Task: estimate the LDA on r2SCAN+rVV10 geometries result for a free-standing rutile (P42/mnm) TiO₂(101) slab with 10 cation layers (bare) (remark: not checked against measurements; these methods wrongly put other TiO2 phases below rutile).
Answer: relative energy E_rel (bulk P42/mnm rutile = 0) 214.3 meV per cation